We ran HISS on Pt substituting for V in scheelite-type ScVO4 [I41/a] (1 in 4) and found that its computed E_gap (HOMO-LUMO) is 1.945 eV, its total magnetic moment per cell is 1 μB and its maximum site-projected spin moment is 0.435 μB.
When a Ta-for-Mo substitution (Ta_Mo) (site 1 of 2) in AlLiMo2O8 [P-1, #2] (substitution level 1/8) is calculated with r2SCAN0, the computed E_gap (HOMO-LUMO) is 3.898 eV, the total magnetic moment per cell is 1 μB and the maximum site-projected spin moment is 0.836 μB.
We ran HISS on a Li-for-Pd substitution (Li_Pd) in NiPdSr6 [P-31c, #163] (substitution level 1/4) (remark: doubtful: the moment doesn't fit the electron count, so bands are partly filled on this k-mesh) and found that its computed E_gap (HOMO-LUMO) is 0.000 eV, its total magnetic moment per cell is 2.5 μB and its maximum site-projected spin moment is 0.351 μB.
When an As-for-Ge substitution (As_Ge) in GeOSr3 [Imma, #74] (substitution level 1/8) is calculated with hybrid DFT (HSE06), the computed E_gap (HOMO-LUMO) is 0.000 eV.
We ran DD-r2SCANH on a neutral vacant Sc site (Va_Sc) (6-fold site) in MgO8Sc4Zn [R3m, #160] (28-atom host supercell) and found that its computed E_gap (HOMO-LUMO) is 2.912 eV, its total magnetic moment per cell is 3 μB and its maximum site-projected spin moment is 0.856 μB.
We ran r2SCAN+D3(BJ)-ATM on a Ge-for-P substitution (Ge_P) in Li5PS [P4/mmm, #123] (substitution level 1/8) and found that its computed E_gap (HOMO-LUMO) is 0.000 eV.
When a Sr-for-Ca substitution (Sr_Ca) (site 1 of 2) in B3Ca4O10Sm [Cm, #8] (substitution level 1/8) is calculated with HISS, the computed E_gap (HOMO-LUMO) is 5.958 eV, the total magnetic moment per cell is 10 μB and the maximum site-projected spin moment is 4.862 μB.
We ran DFT (PBEsol) on a neutral vacant As site (Va_As) (7-fold site) in As4HfNi2Pd2TiZr [Pm, #6] (44-atom host supercell) and found that its computed E_gap (HOMO-LUMO) is 0.000 eV.
When stannite-type Cu2GeHgS4 is calculated with revTPSS, the computed E_gap (HOMO-LUMO) is 0.113 eV.
We ran HISS on a Te-for-Al substitution (Te_Al) in chalcopyrite AlCuSe2 (x_Te = 10%) and found that its computed E_gap (HOMO-LUMO) is 1.216 eV, its total magnetic moment per cell is 1 μB and its maximum site-projected spin moment is 0.282 μB.
We ran DFT (LDA) on HfS6Se2Sn3 [Pm, #6] and found that its computed E_gap (HOMO-LUMO) is 0.000 eV.
We ran r2SCAN+D3(BJ) on antiperovskite Ba3OSn [Pm-3m, #221] and found that its computed E_gap (HOMO-LUMO) is 0.000 eV.
When B substituting for C in LiCoC4O4 [P-43m] (6.25% B) is calculated with hybrid DFT (HSE06), the computed E_gap (HOMO-LUMO) is 2.352 eV, the total magnetic moment per cell is 1 μB and the maximum site-projected spin moment is 0.601 μB.
We ran hybrid DFT (HSE06) on a Mg-for-Co substitution (Mg_Co) in AlCoLa2O6 [R-3, #148] (substitution level 1/4) and found that its computed E_gap (HOMO-LUMO) is 0.000 eV, its total magnetic moment per cell is 1 μB and its maximum site-projected spin moment is 0.045 μB.
We ran AM05 on a neutral Sc antisite on the Li site (Sc_Li) in LiN4NbSc2 [Fmm2, #42] (32-atom host supercell) and found that its computed E_gap (HOMO-LUMO) is 0.000 eV.
We ran DFT (PBEsol) on a Nb-for-In substitution (Nb_In) in zinc-blende AsIn [F-43m, #216] (x_Nb = 12.5%) (remark: doubtful: the moment doesn't fit the electron count, so bands are partly filled on this k-mesh) and found that its computed E_gap (HOMO-LUMO) is 0.000 eV.
We ran DFT (PBEsol) on a S-for-Fe substitution (S_Fe) in FeLa2LiO6 [R-3, #148] (substitution level 1/4) (remark: not the ground state) and found that its computed E_gap (HOMO-LUMO) is 0.000 eV.
When neutral H in an interstitial position (H_i) in Ge5Si6Sn [P-4m2, #115] (24-atom host supercell) is calculated with hybrid DFT (HSE06), the computed E_gap (HOMO-LUMO) is 0.000 eV.
When a neutral vacant Al site (Va_Al) (next to 3 As and 1 Sb) in Al2As3Ga4Sb3 [P3m1, #156] (36-atom host supercell) is calculated with DFT (PBEsol) (remark: doubtful: the moment doesn't fit the electron count, so bands are partly filled on this k-mesh), the computed E_gap (HOMO-LUMO) is 0.000 eV.
When an Ag-for-Cd substitution (Ag_Cd) in CdO4Zn3 [Pmn21, #31] (substitution level 1/4) is calculated with HSEsol, the computed E_gap (HOMO-LUMO) is 1.063 eV, the total magnetic moment per cell is 1 μB and the maximum site-projected spin moment is 0.394 μB.
When an Al-for-Si substitution (Al_Si) (site 4 of 4) in C3HfSi2 [P3m1, #156] (x_Al = 25%) is calculated with hybrid DFT (HSE06), the computed E_gap (HOMO-LUMO) is 0.000 eV.
When a Pt substitutional (Pt_Ge) in lonsdaleite Ge (substitution level 1/36) is calculated with DFT (LDA), the computed E_gap (HOMO-LUMO) is 0.000 eV.
We ran GW (G0W0 from r2SCAN) on Sn substituting for P in Na3InP2O8 [C2/m] (1 in 8) and found that its computed E_gap (HOMO-LUMO) is 3.035 eV.
We ran optB88-vdW on PtS [P42/m, #84] and found that its computed E_gap (HOMO-LUMO) is 0.134 eV.